When a Hf atom (bonded to 4 N, and to 2 O of the surface) of intact adsorbed Hf(NMe2)4 on hydroxyl-covered monoclinic HfO2(-111) with OH densities of 2.3 nm⁻² (terminal) and 2.3 nm⁻² (bridging) (θ = 0.76 nm⁻²) is calculated with r²SCAN ΔSCF on r²SCAN+rVV10 geometries (remark: its lab check passed, but had no case like this; its calibration, in a metal, may not carry over; at best metastable, as a reacted form is lower; less sure for a transition metal in a compound), the core-level Hf 4f7/2 binding energy (from the vacuum level of the adsorbate-free surface, calibrated to one measured line) is 20.94 eV.